Within HSE06 hybrid DFT, tetragonal CaMgAgInSe4 (I-4) is found to have a bulk modulus K of 42 GPa.